1. SrCoAl (space group No. 129): r²SCAN magnetic moment 0.00 μB per atom
2. ThGe (space group No. 225): r²SCAN density 8.95 g/cm³, energy above competing phases -153 meV/atom, cohesive energy 5.82 eV/atom, states at Fermi level 0.24 per eV per atom; vs experimental value: density 9.17 g/cm³ (theoretical)
3. TiRu₃Ge₂ (space group No. 164): r²SCAN volume 13.7 Å³ per atom
4. YNi₂ (space group No. 191), (0001) face, without spin polarization: LDA surface energy 1.90 J/m²
5. Ni4Pd (space group Immm): r²SCAN largest atomic moment 0.87 μB, magnetisation 0.69 T, size of the spin polarisation at Fermi level 77 %, lead of parallel spins over the best other order 26 meV per magnetic atom
6. Li₃Y₃Te₂O₁₂ (space group No. 230): HSE calculated band gap 5.44 eV
7. Ba₈Ru₇O₂₄ (space group No. 156): r²SCAN shear modulus 61 GPa, Young's modulus 157 GPa
8. In6Al6SbAs11 (space group P2221): r2SCAN+rVV10 shear modulus 35 GPa, Young's modulus 89 GPa
9. Ca3PtO6 (space group R-3): r²SCAN (remark: the crystal is unstable) energy to give off O2 -1.81 eV per molecule
10. FeSi22O44(PO4) (space group P1): r²SCAN energy above competing phases 27 meV/atom
11. ReCoSi (space group No. 62): r²SCAN volume 12.0 Å³ per atom
12. Ba4Sb2O9 (space group P63/m): r²SCAN density 5.85 g/cm³, cohesive energy 5.05 eV/atom